Computed values

clean CoSi2(111) with the surface stacking sequence Si/Co/Si, F atom (bonded to Ti, and to Si of the surface; one of 2 alike) of intact adsorbed TiF4, adsorbate coverage of 0.91 per nm²
functional: r2SCAN ΔSCF on r2SCAN+rVV10 geometries
remark: its lab check passed, but had no case like this
E_B(F 1s) (E_F = 0, calibrated to one experimental line): 685.61 eV

SrTiO3 perovskite with 2 In on Ti sites and 1 oxygen vacancy per 8 f.u., stress-free P1 cell, most stable ordering found, pseudocubic frame with a ≤ b ≤ c
functional: r2SCAN+rVV10
remark: not checked against measurements; omits the quantum motion that keeps real SrTiO3 non-polar; includes local shifts around the defects
average Ti polar off-centering along a: 0.022 Å
average Ti polar off-centering along b: 0.034 Å
site-averaged Ti polar displacement δ_c: 0.078 Å

monoclinic ZrO2, lanthanum dopant on a zirconium site (LaZr), charge +2, spin 3/2, about C1 symmetry, nucleus: O with 3 Zr at 2.14 to 2.20 Å, 1 La at 2.38 Å and 1 O at 2.39 Å, 2.39 Å from the atom with the most spin
functional: r2SCAN on HSE06 geometries
remark: a lower, rearranged state exists; the sign means little, as η is near 1
¹⁷O quadrupole coupling constant: -0.39 MHz

the reaction WH2(Cp)* → WH2* + (Cp)* on W(110)
functional: harmonic transition-state theory on r2SCAN+rVV10//rev-vdW-DF2
remark: the same calculation in rev-vdW-DF2 missed its lab check on barriers; DFT didn't follow the whole path
log10 of the rate constant of the forward reaction in s⁻¹ at 200 °C: -2.7
log10 of the rate constant of the forward reaction in s⁻¹ at 300 °C: -0.2
log10 of the rate constant of the forward reaction in s⁻¹ at 400 °C: 1.5
log10 of the backward rate constant in site⁻¹ s⁻¹ at 300 °C and unit coverages: -0.4

bare RuAl(110), surface Al atom (bonded to 6 Ru and 4 Al, and to Pt of the adsorbate; 0.2 Å below the adsorbate-free surface's top heavy atom; one of 2 alike) beside intact adsorbed Pt(MeCp)Me3, coverage 1.00 per nm²
functional: RPBE ΔSCF on r2SCAN+rVV10 geometries
remark: its lab check passed, but had no case like this; partly dissociated, with a bond stretched by over 18%; at best metastable, as a reacted form is lower
XPS chemical shift of Al 2p3/2 from the substrate component: 0.18 eV

acidic B–O hydrolysis (cluster: B(OH)2-OB(OH)2, model for: B2O3, etchant: aq. H3O⁺), microsolvated by 3 extra waters, 1 mol/L etchant, associative route
functional: DLPNO-CCSD(T)/CBS//B3LYP-D4 plus ωB97M-V/SMD solvation
remark: this method missed its lab check; probably too high, as the hydronium must stay beside the bond
Gibbs energy of activation at 25 °C taken as the largest increase from the reactants or any preceding minimum: 69.3 kJ/mol
log10 of the Eyring rate constant per bond (s⁻¹) at 25 °C and 1 M etchant: 0.7

reaction NH3* + I* → NH2* + HI* on the Ni/Si-terminated NiSi(111) surface
functional: RPBE//rev-vdW-DF2
E_TS − E_IS, with the reactants adsorbed separately as the initial state: 1.45 eV

Au_6 adsorbed on F-covered α-cristobalite SiO2(101) (4.9 F/nm²), adsorbed without reacting with the surface
functional: r2SCAN+rVV10
remark: this method missed its lab check; the flat form isn't level
energy of the heaped or upright form less the flat-lying form: 0.04 eV